Calculated properties

crystal, symmetry, system, theory, remark, result
bare β-Mo₂N-type tetragonal W₂N(001), -, "ordered monolayer of the thiol C6H6S (R-SH → RS* + ½ H2, R = phenyl), surface density 3.64 molecules per nm², 2 in each cell", rev-vdW-DF2, "this kind of calculation missed its lab check; such tilts were far too large; a ring has leant over, and binds through its carbons", mean θ_tilt (tail axis to surface normal) 40.5 deg
gaseous Ga(C9H16NO2)3 (C9H16NO2 has SMILES CCOCCN=C(C)C=C(C)[O-]), -, "from the crystal with space group P21/c, 4 formula units per primitive cell", rev-vdW-DF2, -, dipole moment 2.87 D; average Ga–O bond length 1.995 Å; average Ga–N bond length 2.079 Å
amorphous InGaO_x (In/Ga = 2/1), -, "13 O atoms (those within 4 Å of the defect) at an O vacancy (charge 0; the missing O was bonded to 2 In and 1 Ga; nearest metals In at 1.7 Å, Ga at 1.9 Å, In at 2.4 Å, In at 3.4 Å and In at 3.4 Å)", r²SCAN, not checked against measurements; a learned potential made the glass; it may ionize in a larger cell, mean initial-state O 1s core-level shift (CLS) in binding energy vs. the same atoms without the defect 0.05 eV
bixbyite In2O3, Ia-3, "Ni on In's site, S6-symmetric In site, charge -1, 2 unpaired electrons, no free-carrier scattering", HSE06 (partly with r2SCAN force constants) + T-matrix and Boltzmann transport, the same calculation in r2SCAN missed its lab check on dopants that give free carriers; the defect's scattering is probably a little low; leaves out scattering by the defect's spin or reorientation, number density of defects degrading the 300 K lattice thermal conductivity by 10% 3.8e+20 cm^-3
the aqueous equilibrium [Rh(H2O)6]³⁺ + C3H3N2⁻ ⇌ [Rh(C3H4N2)(OH)(H2O)4]²⁺ + H2O, -, "ligand, in any protonation state: imidazole", ωB97M-V/SMD//B3LYP-D4 with 12 explicit outer waters plus a DLPNO-CCSD(T) correction found without them, the same calculation in ωB97M-V/SMD missed its lab check; the method's mean absolute error on like measurements is 2.3 log units, base-10 logarithm of the binding constant K at 25 °C 26.3
P2O5-SiO2 glass with an atomic ratio Si:P of 8:1 (model composition Si₃₂P₄O₇₄), -, "reaction P-O + H2S → P-SH + H-O of one molecule with one P-O bond, attack on P in one PO4 unit, breaking a representative 1.55 Å bond to the O that bridges 1 P and 1 Si at 152°", PBE0-D3(BJ) on r2SCAN+rVV10 geometries, the glass is a bond-switching model, calculated Eg(Γ) before the molecule arrives 7.79 eV; calculated reactant-state energy gap of the cell at the Gamma point (molecule alongside) 6.20 eV; calculated HOMO–LUMO gap of the product cell at Γ 7.02 eV
"heterobilayer of SnSSe atop SnS₂ obtained from AbC CbA stacking by shifting the upper layer 5/12 of the cell's long diagonal, S-Sn-Se from the bottom", -, "lateral sites named A, B, C from below, anions in upper case, cations in lower case, layers strained to a common in-plane lattice, AbC AcB at 1/3", r2SCAN+rVV10, not checked against measurements, stacking energy with respect to AbC AcB 9.54 meV per unit cell; vertical separation between the closest atomic planes of neighboring layers 3.120 Å; potential step ΔV (upper minus lower vacuum) 308.7 mV
AlP (F-43m) with Te on 6.25% of the P sites (1.5×10²¹ cm⁻³), -, "periodic array of neutral dopants, at the undoped r2SCAN lattice, no spin-orbit coupling", r²SCAN, not checked against measurements, Fermi energy EF above the conduction-band minimum (CBM) 0.476 eV
CoAl, Pm-3m, "in tension along [100], other stresses relaxed", RPBE, past the first instability in r2SCAN, σ_true at 57.5% tensile strain 39.7 GPa; σ_true at 60% tensile strain 39.8 GPa; σ_true at 62.5% tensile strain 39.7 GPa; σ_true at 65% tensile strain 39.4 GPa; σ_true at 67.5% tensile strain 38.9 GPa
baddeleyite (ZrO₂), -, "N substitutional on O paired with a Sc substitutional on Zr (NO–ScZr), charge -1, spin 1/2, on the O site with 4 Zr at a mean 2.21 Å, about C1 symmetry, nucleus: Sc with 6 O at 2.03 to 2.26 Å and 1 N at 2.56 Å, part of the defect, 2.56 Å from the atom with the most spin", PBEsol on HSE06 geometries, transition-metal guests' couplings missed their lab check; this charge is never the stable one, Fermi contact hyperfine coupling of ⁴⁵Sc -4.06 MHz; axial ⁴⁵Sc HFC parameter b (A∥ = A_iso + 2b) 4.75 MHz
2H-AlN, -, "Y substitutional on Al paired with the Al vacancy (YAl–VAl), charge -2, spin 1/2, about Cs symmetry, nucleus: N with 3 Al at 1.80 to 1.82 Å, 3.44 Å from the atom with the most spin, mean of 2 alike", HSE, -, p-orbital spin population in the atom's PAW sphere 0.011 electrons
amorphous In-Ga oxide (In:Ga = 1:2), -, "Ga atom (bonded to 4 O; 3.16 Å from the defect) at interstitial H (charge -1; as a hydroxyl; nearest metals Ga at 2.5 Å, Ga at 2.6 Å, In at 2.8 Å, In at 3.0 Å and In at 3.1 Å)", HSE06 on r2SCAN geometries, "such values missed their lab check; a learned potential made the glass; metals trap two of the electrons, and in HSE06 such forms are almost never as stable as charge +1; includes a lasting rearrangement of the glass", ⁷¹Ga C_Q 17.6 MHz
"tetragonal (P42/nmc) Hf₀.₅Zr₀.₅O₂:Gd,F with Gd at a cation-site fraction of 12.5% and F at an anion-site fraction of 6.25%", -, "cell and ions relaxed to zero stress, single Hf₁₄Zr₁₄Gd₄O₆₀F₄ SQS cell", r2SCAN+rVV10, -, Bader charge of Gd (average) 2.22 e; Bader charge of Hf (average) 2.73 e; Bader charge of Zr (average) 2.70 e; Bader charge of O (average) -1.36 e; Bader charge of F (average) -0.81 e
Ir(EtCp)(cod) adsorbed on Ir(111) precovered with 3.7 CO per nm², -, "1.61 nm² cell, cod: 1,5-cyclooctadiene", rev-vdW-DF2, this method missed its lab check on clean surfaces; it binds differently on the clean surface, ΔE_ads relative to the clean surface (positive = weaker adsorption) -0.06 eV
CH2CHCH adsorbed on Al/Rh-terminated RhAl(110) precovered with 4.0 Al(CH3) per nm², -, 1.01 nm² cell, optB88-vdW//rev-vdW-DF2, the same calculation in rev-vdW-DF2 missed its lab check on clean surfaces, formation energy referenced to gas-phase CH₄ and H₂ 3.32 eV; ΔE_ads relative to the clean surface (positive = weaker adsorption) 0.06 eV
trisilylamine adsorbed on bare Cu(100), -, "coverage 0.99 per nm², intact", r2SCAN+rVV10, "this method missed its lab check; at best metastable, as a reacted form is lower in r2SCAN+rVV10", adsorption energy E_ads (negative = exothermic) -1.60 eV